First-principles data

At the r2SCAN+U level, Na2Ni3P2O10H2 [C2/m] shows a net magnetic moment μ of 0.00 μ_B/atom.
At the r2SCAN level, half-Heusler MgPdSb [F-43m] shows a mass density of 6.72 g/cm^3, an E_coh per atom of 3.45 eV per atom and a DOS at the Fermi level of 0.40 per eV per atom.